Formula & Symmetry & Method & Calculated density [g/cm³] & Cohesive energy of the solid [eV/atom] \\
\hline
MgSnN$_{2}$ & Pmc2$_{1}$ & r2SCAN+rVV10 & 5.15 & 4.27 \\